compound, functional, remark, "300 °C reverse rate constant per site at unit coverages, log10(k/s⁻¹)"
reaction Hf(CH3)2Cp2* + H* → Hf(CH3)2(Cp)* + CpH* on Hf/N-terminated HfN(100), harmonic transition-state theory on rev-vdW-DF2, "this method missed its lab check on barriers; the saddle is only one stage's, and another may be higher; DFT didn't follow the whole path", -8.4